Computed values

Crystal	Symmetry	Functional	Atomic volume [A^3/atom]
PbNi$_{2}$Nd$_{4}$Sb$_{3}$	Amm2	DFT-r2SCAN	27.1
Nb$_{2}$CuNaO$_{6}$	C2/m	DFT-r2SCAN	13.8